| Crystal | Case | Theory | Remark | Pressure coefficient of the (+1/0) transition level relative to the valence band maximum [meV/GPa] | Shift per unit pressure of the (+1/0) trap depth measured from the conduction band edge, EC − ET [meV/GPa] |
|---|---|---|---|---|---|
| rhombohedral AlLaO3 | Ca dopant on a La site, minimum-energy configuration at every charge state | HSEsol | rough, as the host's stress is far from linear; not checked against measurements | -2 | -9 |